V₂MoNi (No. 123); r2SCAN; density of states within about 0.4 eV of the Fermi energy: 1.169 states/eV per atom
Rb₂YScS₄ (No. 164), (11-20) face, film thickness 5.9 Å; HISS; computed minimum direct energy gap: 3.139 eV